{"compound": "AlGeTe", "space_group": "R-3m, No. 166", "method": "an optimally tuned hybrid (PBE-based)", "tuned short-range Hartree–Fock exchange fraction [%]": 25.2, "spread of the Wannier function used for tuning [Å²]": 2.35}
{"compound": "tetragonal SrTiO3", "space_group": "I4/mcm", "method": "an optimally tuned hybrid (PBE-based)", "tuned short-range Hartree–Fock exchange fraction [%]": 22.3, "spread of the Wannier function used for tuning [Å²]": 1.25}